First-principles data

Crystal, Space group, Method, Bulk modulus [GPa]
DyTl7, Fm-3m, r2SCAN, 43
Mg-Sn-Bi compound Mg₁₄SnBi, P6̄m2, r2SCAN, 42
thallium lead zirconium selenide (Tl₂PbZrSe₄), C2/c, r2SCAN, 40
Ni₆SiAs, Cmcm, r2SCAN, 210
cesium copper phosphide (Cs₃Cu₃P₂), R3̄m, r2SCAN, 24
Zr-Cd compound ZrCd, P4/nmm, r2SCAN, 87
titanium manganese arsenide (TiMnAs₂), P3̄m1, r2SCAN, 90
MgAg₂GeTe₄, I4̄2m, r2SCAN, 42